Crystal; Space group; Case; Theory; Remark; Result
Cd₂SeTe; P3m1, no. 156; (11-20) facet, 6.8 Å film; LDA; -; surface energy 0.40 J/m²
Ag₄Al; R-3m, no. 166; In_Ag (next to 9 Ag and 3 Al), 25% In; WC; -; density of states within about 0.4 eV of the Fermi level 0.300 states/eV per atom
MnZnS2; Cm; -; LDA; -; largest spin moment on one atom 3.957 μB
α-strontium disilicide; -; (001) facet, 4.9 Å film; PBEsol; -; work function 3.40 eV
CsCl-type LiHg; Pm-3m, no. 221; Y_Li, 1 in 16; r²SCAN; -; "lattice constant a 3.337 Å; mean distance from the doped site to its 8 nearest neighbours 3.043 Å; change in volume per atom 4.019 %"
1T-HfS2; P-3m1; sheet, 3 layers; rev-vdW-DF2; -; cleavage energy 0.44 J/m²
chalcopyrite MgSiN2; I-42d; Al substituting for Si, 25% Al; LDA; -; "net spin moment of the cell 0.999 μB; largest spin moment on one atom 0.077 μB"
NbWTi₂O₈; Cm, no. 8; -; rSCAN; doubtful: it includes the strain energy of another functional's geometry; energy of mixing from WTiO4 and NbTiO4 in the Cm structure -16.41 meV/atom
TaWSi₄; -; thin (010)-oriented layer, about 8 Å thick ({001} on the underlying tetragonal axes), with Ge for the outermost Si; PBEsol; -; "mean distance to the nearest neighbour 2.583 Å; height between the outermost atoms 6.690 Å; distance from a replaced site to the nearest atom of the rest of the film 2.617 Å"
chalcopyrite LiInSe2; I-42d; (110) surface, 8.4 Å film; HSE06@PBE; -; electron affinity 3.87 eV
AgLiS; Cmcm, no. 63; (100) facet, 6.8 Å film; HSE06@PBE; -; calculated smallest direct gap 3.183 eV
B2CTe; R3m; -; rev-vdW-DF2; -; formation energy 0.73 eV per atom